monoclinic ZrO$_{2}$, N–Ga defect pair ($\mathrm{N_{O}}$–$\mathrm{Ga_{Zr}}$), charge +1, spin 1/2, on the O site with 3 Zr at a mean 2.09 Å, about C1 symmetry, nucleus: Zr with 7 O at 2.01 to 2.38 Å and 1 N at 2.95 Å, 2.95 Å from the atom with the most spin
functional: PBEsol on HSE06 geometries
remark: this charge is never the stable one; the isotropic part lacks core polarization
axial ⁹¹Zr hyperfine coupling b (A∥ = a + 2b): -2.33 MHz

amorphous InGaO_x (In/Ga = 1/5), O atom (bonded to 3 Ga at 1.84 to 1.92 Å), sample 3, generated by quenching, no defect introduced
functional: LAK on r²SCAN geometries
remark: such values missed their lab check; a learned potential made the glass
quadrupole coupling C_Q of ¹⁷O: 6.76 MHz

Mg and Si co-doped wurtzite GaN (8.33% and 8.33% of cation sites, respectively), (0001) film, ε$_{xx}$ = ε$_{yy}$ = +2%, single SQS cell (Ga$_{40}$Mg$_{4}$Si$_{4}$N$_{48}$), single ferroelectric domain
functional: LDA
remark: not checked against measurements
piezoelectric constant e33: 1.12 C/m²
piezoelectric constant e31: -0.28 C/m²
piezoelectric constant e15: -0.22 C/m²
piezoelectric constant e31,f of a clamped film: -0.59 C/m²

amorphous Ga-Zn-O (Ga:Zn = 1:2) containing one interstitial N$_{2}$ molecule, averaged over sites neighbouring voids
functional: HSE06 (relaxed in HSE06) + transition-state theory with r²SCAN prefactors
remark: a learned potential made the glass; not checked against measurements; a lower hop is often missed; one hop doesn't show how mobile it is
log10 of the lowest-barrier hop's rate per second (charge 0, N2 moves to another place, at 100 °C): -9.9
log10 of the lowest-barrier hop's rate per second (charge 0, N2 moves to another place, at 250 °C): -3.6
log10 of the lowest-barrier hop's rate per second (charge 0, N2 moves to another place, at 400 °C): -0.2

Cu diffusion along the Σ13 (510)[001] symmetric tilt grain boundary in fcc Al
functional: GGA-PBEsol
remark: the same calculation in r2SCAN missed its lab check; may depend on the cell's width
activation energy including any defect formation (along [1-50]): 1.47 eV
activation energy in the easiest direction minus the bulk's: -0.92 eV
activation energy in the easiest direction minus the bulk's, plus the segregation energy: -1.50 eV

α-cristobalite SiO$_{2}$(101) surface with 4.9 single silanol groups per nm², band of the skeletal bend at C bonded to O and Ru (mixed with the skeletal bend at Ru bonded to seven C and O; the 3rd highest in wavenumber of 3 such; one mode per cell) at the reacting site after the step O-H* + RuCpEt(CO)2 → O-Ru(C5H5)(CO)2* + C2H6, slab model with a cell area of 1.6 nm²
functional: r²SCAN+rVV10
remark: the product may have lower forms
share of the named motion in the band: 57 %

β-Si3N4(10-10) with 4.5 NH2 and 4.5 NH per nm², Al atom (bonded to 2 C and Cl, and to N of the surface) of intact adsorbed AlMe2Cl, coverage 0.76 per nm²
functional: PBEsol ΔSCF on r²SCAN+rVV10 geometries
remark: its lab check passed, but had no case like this; its calibration, in a metal, may not carry over
core-level Al 2p3/2 binding energy (from the vacuum level of the adsorbate-free surface, calibrated to one measured line): 77.50 eV

GaAs, N–Cu defect pair ($\mathrm{N_{As}}$–$\mathrm{Cu_{Ga}}$), charge -2, C3v symmetry, local vibrational mode: the highest of 2, 2-fold degenerate
functional: r²SCAN
share of the mode's kinetic energy (on the defect's N): 0.93
share of the mode's kinetic energy (on a Ga 2.00 Å from the defect's N, the highest in share of 3 such): 0.02
share of the mode's kinetic energy (on a Ga 2.00 Å from the defect's N, the 2nd highest in share of 3 such): 0.02
share of the mode's kinetic energy (on a Ga 2.00 Å from the defect's N, the 3rd highest in share of 3 such): 0.02

hydroxylated ZnO (wurtzite) (0001), 5.6 bridging OH/nm^2, reaction OH* + N2H4 → NHNH2* + H2O (surface group's replacement), 1.08 nm² simulation cell
functional: HSE06-D3(BJ)//r²SCAN+rVV10
remark: not checked against measurements; the polar slab has an unscreened field; the product isn't quite the equation's
transition-state energy (relative to the separated reactants): -1.33 eV
reverse barrier (from the adsorbed products): 0.10 eV

bare Co(0001), C atom (bonded to H and 2 C, and to Co of the surface; one of 3 alike) of intact adsorbed benzotriazole, coverage 1.19 per nm²
functional: r²SCAN+rVV10
bond length C-H: 1.08 Å
shortest bond length C-C: 1.42 Å
longest bond length C-C: 1.44 Å
bond length C-Co (to the surface): 2.12 Å
height above the adsorbate-free surface's top heavy atom: 2.3 Å

Ge, N–B defect pair ($\mathrm{N_{Ge}}$–$\mathrm{B_{Ge}}$), net magnetization 2 μB (q = -2), 1 μB (q = -3)
functional: DD-r²SCAN
remark: one charge is never the lowest (negative U); the spin is unsure; it has rearranged away from the named sites; the pair isn't bound at some charges; the carrier changes its orbital on the way; such barriers missed their lab check, and real ones can be far lower
classical capture barrier from the configuration-coordinate curves (electron capture at charge -2): 0.00 eV
Marcus capture barrier (electron capture at charge -2): 0.00 eV
Marcus capture barrier (hole capture at charge -3): 0.42 eV

amorphous InZnO_x (In/Zn = 1/3), O atom (bonded to 1 In and 3 Zn; 3.16 Å from the defect) at an O vacancy holding two H (charge 0; as two H on metals; the missing O was bonded to 4 Zn; nearest metals Zn at 1.7 Å, Zn at 2.0 Å, Zn at 2.5 Å, Zn at 3.1 Å and Zn at 3.4 Å)
functional: HSE06 on r²SCAN geometries
remark: such values missed their lab check; a learned potential made the glass; includes a lasting rearrangement of the glass
quadrupole coupling C_Q of ¹⁷O: -3.23 MHz

aqueous conversion of [Ce(C3H6NO2)(H2O)7]²⁺ (capped square antiprismatic, doublet, ligand bound by 1 amine N and 1 carboxyl O) to [Ce(C3H6NO2)(H2O)8]²⁺ (tricapped trigonal prismatic, doublet, ligand bound by 1 carboxyl O), balanced by liquid water; ligand, in any protonation state: L-alaninate
functional: LC-ωPBE-D3(BJ)/SMD//B3LYP-D4 with no outer waters
remark: not checked against measurements
standard Gibbs energy change at 25 °C: 25.8 kJ/mol

van der Waals bilayer of MoSSe in AbA BcB registry with the S sides of its two S-Mo-Se layers facing each other, biaxial strain of -4%, stacking sequence read from the bottom up, capital letters denote anions
functional: rev-vdW-DF2 with spin-orbit coupling
remark: not checked against measurements
splitting of the top two valence bands at K: 64 meV
mean electrostatic potential at the upper layer's atoms minus the lower's: -60.9 mV

a single Pd adatom on Cu(100)
functional: r²SCAN+rVV10
energy change on exchange with a surface atom: -0.170 eV

SiC (F-43m, no. 216), interstitial sodium at the 30° Shockley partial with an silicon core, Burgers vector 1/6⟨112⟩, line along ⟨110⟩, glide plane (111), core structure: glide set, with its core atoms paired along the line, one defect per 12.3 Å of line
functional: r²SCAN
distance from Na to its nearest atom (at the core, charge +1): 2.13 Å
Löwdin charge of Na (at the core, charge +1): 0.81 e
distance of its best site from the core's centre (charge +1): 0.6 Å
excess Voronoi volume of its best site in the clean core (charge +1): 7.7 %